DFT results

The (11-20) surface of CsHSe [R3m] (8.4 Å film) was studied in LDA, where its γ_surf equals 0.24 J m-2.